| formula | space group | functional | largest local moment [μB] | magnetization [T] | E(lowest non-FM order) − E(FM) [meV per magnetic atom] |
|---|---|---|---|---|---|
| CoCrO3 | R3c | GGA-PBE | 2.21 | 0.76 | 24 |